First-principles data

According to DD-RSH-CAM with spin-orbit coupling, Ruddlesden–Popper Sr3Ti2O7 (with r2SCAN cell and atomic positions) has a calculated direct gap Eg^dir of 4.94 eV.
According to PBE0, ZnSe (zinc selenide) has a calculated direct gap Eg^dir of 2.97 eV. When it is measured, the band gap is 2.58 eV (298 K).
At the PBEsol level, cubic LiCu3TiS4 (lithium copper titanium sulfide) [P-43m] shows a calculated direct gap Eg^dir of 1.95 eV.
According to QSGW, vacancy-ordered double perovskite Rb2TeBr6 [Fm-3m] (on the r2SCAN+rVV10 structure) has a calculated direct gap Eg^dir of 4.17 eV.
At the an optimally tuned hybrid with spin-orbit coupling level, Sr-åkermanite (Sr2MgSi2O7) (with r2SCAN cell and atomic positions) shows a calculated direct gap Eg^dir of 8.47 eV.
According to CAM-B3LYP, beta-SrCN2 (with r2SCAN cell and atomic positions) has a calculated direct gap Eg^dir of 8.17 eV.
At the HSE06+D3 level, tetragonal KN3 shows a calculated direct gap Eg^dir of 5.61 eV.
According to LDA, K2Hg(CN)4 [Fd-3m] has a calculated direct gap Eg^dir of 5.78 eV.